1. HfO2 (polar orthorhombic, No. 29) doped with Ba and Mo on 6.25% and 6.25% of the cation sites respectively, cell and ions relaxed to zero stress, single Hf28Ba2Mo2O64 SQS cell, single-domain state, 1 along the long axis, 3 along P measured from the fluorite phase: r²SCAN (remark: not checked against measurements) thin-film piezoelectric coefficient d33,f along c, substrate-clamped -8.10 pm/V